Task: estimate the DFT-HSE06 result for a neutral Sb vacancy (next to 2 Ga and 2 In) in InGa3AlSb5 [P1] (30-atom cell, from the pure elements) (remark: doubtful: it includes the strain energy of another functional's geometry).
Answer: formation energy E_f 2.75 eV

Q: What does r2SCAN+rVV10 give for phosphorus replacing nitrogen (site 1 of 5) in Ti3Cr3CN5 [P3m1, trigonal] (1 in 20) (remark: not the ground state)?
A: The N(E) within ~0.4 eV of E_F is 0.363 states/eV per atom, the spin polarization near E_F is 33.57 %, the net spin magnetic moment per cell is 32.47 Bohr magnetons and the largest single-site spin moment (m_max) is 2.603 Bohr magnetons.

Q: What does DFT-PBEsol give for boron replacing carbon in TaMo3C2N2 [P-6m2, hexagonal] (1 in 8)?
A: The energy of substitution is 0.31 eV.

Task: estimate the DFT-PBEsol result for the (10-10) facet of Hf6ZrTi2 [P6/mmm, hexagonal] (12.6 Å film).
Answer: N(E) within ~0.2 eV of E_F 1.314 states/eV per atom